DFT results

- CaRh6Ge3Sb (space group P-6m2), indium atom occupying a germanium lattice site (InGe), 1 in 9: BEEF-vdW (remark: doubtful: it includes the strain energy of another functional's geometry) substitution energy 1.05 eV
- Ca3ZnO (space group R-3m), In substituting for Zn, 1 in 7: r²SCAN substitution energy -1.21 eV
- SrYIr4 (space group F-43m), sodium atom occupying a strontium lattice site (NaSr), 1 in 4: BLYP (remark: doubtful: it includes the strain energy of another functional's geometry) substitution energy 0.54 eV
- Na2LiRhH6 (space group Fm-3m), lead atom occupying a lithium lattice site (PbLi), 1 in 4: PBEsol (remark: doubtful) substitution energy 3.49 eV
- RuIr3 (space group P-6m2), Cu substituting for Ir (next to 12 Ir), 1 in 27: r²SCAN (remark: doubtful) substitution energy 0.30 eV
- Ca2PdCuP2 (space group P-6m2), silver atom occupying a palladium lattice site (AgPd), 1 in 4: PBEsol substitution energy 0.90 eV
- Ti3TaN (space group Pm-3m), carbon atom occupying a nitrogen lattice site (CN), 1 in 8: r²SCAN+SOC substitution energy 2.33 eV
- SrSn2 (space group P-3m1), zinc atom occupying a tin lattice site (ZnSn), 1 in 18: PBEsol (remark: doubtful) substitution energy 0.50 eV